DFT results

According to DFT-r2SCAN, C on O's site in alpha-Al2O3 (R-3c) (charge +4, atom: O with 1 C at 1.32 Å and 2 Al at 1.96 to 1.99 Å, 1.3 Å from the defect) (remark: metastable, as the same atoms form a lower defect) has a net Bader charge on O in the ground state of -1.42 e and a defect-induced change in the Bader charge on oxygen of 0.25 e. According to r2SCAN on r2SCAN+rVV10 geometries, a surface O atom (bonded to H and Hf, and to Al of the adsorbate; 0.4 Å above the adsorbate-free surface's top heavy atom) beside intact adsorbed AlHMe2 on HfO2(-111) (monoclinic, hydroxylated, 2.3 terminal OH nm⁻² + 2.3 bridging OH nm⁻²) (surface concentration Γ = 0.76 nm⁻²) (remark: a bond of the surface opens) has a net Bader charge of the oxygen atom in the ground state of -1.40 e and a Bader charge on O in the core-hole state, including the charge of the hole of -0.93 e. According to DFT-r2SCAN, the complex formed by oxygen-site fluorine and zirconium-site strontium in monoclinic zirconium(IV) oxide (charge -1, on the O site with 3 Zr at 2.05 to 2.16 Å, atom: O with 2 Zr at 1.95 to 2.05 Å and 1 Sr at 2.28 Å, 2.3 Å from the defect) has a net Bader charge on O in the ground state of -1.29 e and a defect-induced change in the Bader charge on oxygen of 0.01 e. At the r2SCAN on r2SCAN+rVV10 geometries level, a surface O atom (bonded to H and 3 Cu; 0.3 Å below the adsorbate-free surface's top heavy atom) beside reacted hexafluoroacetylacetone (enol) (split into C5HF6O2 (on Cu) and H (on O)) on bare Cu2O(111) (coverage 0.81 per nm²) (remark: another termination may be more stable; the surface is metastable, as it has a lower form; includes a rearrangement of the slab; other products may be lower) shows a net Bader charge of the oxygen atom in the ground state of -1.23 e and a Bader charge on O in the core-hole state, including the charge of the hole of -1.00 e. According to DFT-r2SCAN, the complex formed by gallium-site aluminum and gallium-site titanium in beta-gallium sesquioxide (C2/m, monoclinic) (charge +1, on the Ga site with 6 O at 1.94 to 2.07 Å, atom: O with 1 Ga at 1.88 Å, 1 Ti at 1.89 Å and 1 Al at 1.96 Å, 1.9 Å from the defect) has a net Bader charge on O in the ground state of -1.31 e and a defect-induced change in the Bader charge on oxygen of -0.01 e. According to r2SCAN on r2SCAN+rVV10 geometries, an O atom (in C12H10Co2O6; bonded to C; 2.8 Å above the adsorbate-free surface's top heavy atom) of reacted dicobalt hexacarbonyl tert-butylacetylene (rearranged) on bare AlN (10-10) substrate (surface concentration Γ = 0.59 nm⁻²) (remark: other products may be lower) has a net Bader charge of the oxygen atom in the ground state of -1.15 e. At the r2SCAN on r2SCAN+rVV10 geometries level, an O atom (bonded to C, and to 4 Mg of the surface) of intact adsorbed Mo(CO)6 on bare MgO (100) substrate (surface concentration Γ = 0.71 nm⁻²) (remark: a bond of the surface opens) shows a net Bader charge of the oxygen atom in the ground state of -1.42 e, a Bader charge on O in the core-hole state, including the charge of the hole of -0.84 e and a screening electrons gained by the adsorbate with the core hole (Bader count, which overstates charge transfer) of 0.20. At the r2SCAN on r2SCAN+rVV10 geometries level, a surface O atom (bonded to 4 Zn; 1.7 Å below the adsorbate-free surface's top heavy atom) beside reacted HBr (split into Br (on Zn) and H (on O)) on wurtzite ZnO(10-10) fluorinated to 11.9 F/nm² (surface concentration Γ = 0.75 nm⁻²) (remark: the surface is metastable, as it has a lower form; other products may be lower) shows a net Bader charge of the oxygen atom in the ground state of -1.24 e and a Bader charge on O in the core-hole state, including the charge of the hole of -0.78 e. According to DFT-r2SCAN, the V_Mo–O complex in molybdenum monophosphide (MoP) (P-6m2, hexagonal) (oxygen with 2 Mo and 4 P in its coordination shell) has a net Bader charge of oxygen of -1.05 e and a Bader atomic volume of oxygen of 9.8 Å3. At the r2SCAN on r2SCAN+rVV10 geometries level, an O atom (bonded to C and Zr; accepting an H bond from O; one of 4 alike) of intact adsorbed Zr(OEt)4 on (101) surface of α-cristobalite SiO2 with a single-silanol density of 4.9 nm⁻² (surface concentration Γ = 0.61 nm⁻²) shows a net Bader charge of the oxygen atom in the ground state of -1.21 e, a Bader charge on O in the core-hole state, including the charge of the hole of -0.72 e, a screening electrons gained by the adsorbate with the core hole (Bader count, which overstates charge transfer) of 0.09 and a spread of the O 1s initial-state shifts across like atoms (highest minus lowest) of 0.19 eV. According to r2SCAN on r2SCAN+rVV10 geometries, an O atom (in C5MoO5; bonded to C; one of 5 alike) of reacted Mo(CO)6 (split into C5MoO5 (on Cu) and CO (on Cu)) on uncovered (100) face of copper (surface concentration Γ = 0.99 nm⁻²) (remark: other products may be lower) has a net Bader charge of the oxygen atom in the ground state of -1.15 e, a Bader charge on O in the core-hole state, including the charge of the hole of -0.74 e, a screening electrons gained by the adsorbate with the core hole (Bader count, which overstates charge transfer) of 0.82 and a spread of the O 1s initial-state shifts across like atoms (highest minus lowest) of 0.15 eV. At the DFT-r2SCAN level, the complex formed by lanthanum-site hafnium and an oxygen monovacancy in hexagonal lanthanum sesquioxide (P-3m1, trigonal) (charge state +1, at the O site with 6 La neighbors at 2.73 Å) (remark: leaves out electrons in basins with no nucleus) shows a Bader effective charge of an individual O atom at a distance of 4.2 Å from the defect center of -1.38 e, a Bader effective charge of an individual La atom at a distance of 4.3 Å from the defect center of 1.97 e, a Bader effective charge of an individual O atom at a distance of 4.3 Å from the defect center of -1.38 e, a Bader effective charge of an individual La atom at a distance of 4.9 Å from the defect center of 2.09 e and a Bader effective charge of an individual La atom at a distance of 5.0 Å from the defect center of 2.09 e.